Simulation summary

Task: estimate the r2SCAN+rVV10 result for the band of the symmetric C-H stretch of CH3 bonded to N (one mode per cell) at the reacting site after the step SiMe3(NMe2) → SiMe3* + NMe2* on bare (0001) surface of hexagonal La2O3 (1.2 nm² cell) (remark: such values missed their lab check in r2SCAN+rVV10; the product may have lower forms).
Answer: band position (harmonic approximation) 2907 1/cm, anharmonic frequency (Morse estimate) 2773 1/cm and harmonic wavenumber after deuteration (H → D) 2093 1/cm

Task: estimate the rev-vdW-DF2 result for the reaction TiI4* + Si* → TiI3* + SiI* on Si/Ti-terminated Ti5Si3(0001) (remark: this method missed its lab check; the program warned about an electronic state; only an estimate, as no saddle converged).
Answer: ΔE‡ from the separately adsorbed reactants 0.57 eV

Task: estimate the rev-vdW-DF2 result for the reaction TiCpCl3* + H* → TiCl3* + CpH* on Si/Ti-terminated C54-TiSi2(131) (axes a < b < c) (remark: this method missed its lab check; the saddle is only one stage's, and another may be higher; DFT didn't follow the whole path).
Answer: ΔE‡ from the separately adsorbed reactants 1.52 eV

Q: What does r2SCAN on HSE06 geometries give for S on Si's site next to S on Si's site in diamond cubic Si (Fd-3m) (charge +1, spin 1/2, about D3d symmetry, nucleus: Si with 4 Si at 2.35 to 2.37 Å, 2.36 Å from the atom with the most spin, mean of 12 alike) (remark: probably depends on the cell's size; sensitive to the k-mesh; the isotropic part lacks core polarization)?
A: The isotropic hyperfine constant a(²⁹Si) is 3.77 MHz and the ²⁹Si anisotropic hyperfine parameter b (with A∥ = a + 2b) is -0.41 MHz.

Task: estimate the HSE06 result for As at the Si position neighboring Ga at the Si position in alpha-quartz silicon(IV) oxide (charge -1, spin 1/2, about C1 symmetry, nucleus: Ga with 4 O at 1.80 to 1.82 Å, part of the defect, 3.25 Å from the atom with the most spin) (remark: this charge is never the stable one; the isotropic part lacks core polarization).
Answer: ⁶⁹Ga principal hyperfine coupling constant (smallest in magnitude) 58.8 MHz, gallium-69 hyperfine parameter along the principal axis of second-strongest coupling 59.0 MHz and largest-magnitude principal value of the ⁶⁹Ga hyperfine tensor 69.0 MHz

Q: What does harmonic transition-state theory on RPBE//rev-vdW-DF2 give for the reaction Co(iPr-amd)2* → Co(iPr-amd)* + iPr-amd* on Si-terminated CoSi2(111) precovered with 4.0 CH3 per nm² (1.49 nm² cell, iPr-amd: N,N'-diisopropylacetamidinate) (remark: the surface itself rearranges; the program warned about an electronic state; a lower path may have been missed; DFT didn't follow the whole path; may be too fast, as any rise to the separated fragments isn't counted; may be bound too weakly, as this method favours another spin)?
A: The log10 of the reactive sticking probability at 300 °C, assuming no blocking by the layer is -54.3.

Task: estimate the r2SCAN+rVV10 with HSE06 band edges result for S at the Se position in MgZnSe2 (P-4m2, No. 115) (an ordered alloy, with the pure elements as reservoirs) (remark: not checked against measurements).
Answer: energy of defect formation with the Fermi level at the gap centre -0.28 eV and stable charge state q at midgap EF 0.00 e

Q: What does rev-vdW-DF2 give for an ordered monolayer of the aminosilane C15H35NOSi (O-H* + R-SiMe2(NMe2) → O-SiMe2R* + HNMe2, R = 11-hydroxyundecyl) on α-Al2O3(0001) hydroxylated to 15.3 bridge-bonded OH per nm² (3.41 molecules per nm², 2 per cell)?
A: The number of tail bonds in the gauche conformation is 1 per cell, the avg. no. of bonds to substrate is 1 per molecule and the mean bond length between adsorbate Si and surface O is 1.68 Å.

Q: What does harmonic transition-state theory on RPBE//rev-vdW-DF2 give for the splitting of adsorbed SiH2I into adsorbed SiH2 and one iodine adatom on the silicon-terminated (210) face of HfSi (axis lengths b < c < a)?
A: The 200 °C forward rate constant, log10(k/s⁻¹) is 12.4, the 300 °C forward rate constant, log10(k/s⁻¹) is 12.4, the 400 °C forward rate constant, log10(k/s⁻¹) is 12.4 and the 300 °C reverse rate constant per site at unit coverages, log10(k/s⁻¹) is 10.0.

Task: estimate the rev-vdW-DF2//r2SCAN+rVV10 result for the etch step (*Ge)(*Si)(*SiH)GeH + H(g) → (*Ge)(*Si)GeH2 + *SiH• (H• breaking the Ge-Si dimer bond, from the Ge side) on Si0.5Ge0.5(100)-(2×1):H (one H per dimer atom) (at a site with one Ge that starts bonded to H at 1.54, Si at 2.40, Si at 2.46 and Ge at 2.44 Å, whose 2.46 Å bond breaks, 1.22 nm² cell) (remark: not checked against measurements; one random arrangement of the alloy).
Answer: product energy relative to the separated reactants -1.26 eV

Q: What does HSE06 give for Bi at the Ga position in GaAl3P4 (P-43m, No. 215) (an ordered alloy)?
A: The free-to-bound emission linewidth at 300 K (hole capture in charge state 0) is 0.23 eV.

Q: What does ωB97M-V/SMD//B3LYP-D4 with 12 explicit outer waters and a learned potential's vibrations give for the aqueous conversion of [Bi(C2H3O2)(OH)(H2O)4]⁺ (pentagonal pyramidal, singlet, ligand bound by 1 carboxyl O) to [Bi(C2H3O2)(OH)(H2O)6]⁺ (dodecahedral, singlet, ligand bound by 1 carboxyl O) (balanced by liquid water; ligand, in any protonation state: acetate) (remark: not checked against measurements; unsure by about 10 kJ/mol)?
A: The ΔG°(25 °C) is 19.0 kJ mol⁻¹.

Q: What does r2SCAN on HSE06 geometries give for B at the Si position neighboring antisite O on the N sublattice in disilicon dinitride oxide (Cmc2_1, No. 36) (charge +1, spin 1/2, about C1 symmetry, nucleus: Si with 1 O at 1.61 Å and 3 N at 1.70 to 1.84 Å, 1.84 Å from the atom with the most spin)?
A: The N↑ − N↓ in the atom's Voronoi cell is -0.011 electrons.

Task: estimate the HSE06 result for N on O's site near the interface of SiO2 on the polar faces of Al0.25Ga0.75N (1.2 Å into the amorphous SiO2 from interface 2, the N face, (000-1), of Al0.25Ga0.75N against SiO2, at a site bonded to 2 Si) (remark: one site in one model; this method missed its lab check).
Answer: isotropic 14N hyperfine parameter at the most spin-polarized atom in charge state 0 33.6 MHz

Task: estimate the PBEsol on r2SCAN+rVV10 geometries result for anatase TiO2:Zn,F (1 Zn replacing Ti, 2 F replacing O, 16-formula-unit cell) (lowest arrangement found, stress-free, space group P-4m2, the ideal anatase cell's axes a ≤ b) (remark: not checked against measurements).
Answer: mean Z*aa(Ti) 6.23 e, average Ti Born charge Z* parallel to b 6.23 e, ⟨Z*cc⟩ of Ti 5.69 e, mean Z*aa(Zn) 2.93 e, average Zn Born charge Z* parallel to b 2.93 e and ⟨Z*cc⟩ of Zn 2.41 e

Q: What does r2SCAN give for an O atom (bonded to 1 Ga and 3 Zn; 3.99 Å from the defect) at interstitial H (charge -1; as a hydroxyl; nearest metals Zn at 2.5 Å, Zn at 2.6 Å, Zn at 2.7 Å, Zn at 2.8 Å and Zn at 2.9 Å) in amorphous Ga-Zn oxide (Ga:Zn = 1:5) (remark: such values missed their lab check; a learned potential made the glass; metals trap two of the electrons, and in HSE06 such forms are almost never as stable as charge +1; includes a lasting rearrangement of the glass)?
A: The ¹⁷O quadrupole coupling constant (C_Q) is -2.45 MHz and the η (EFG) is 0.63.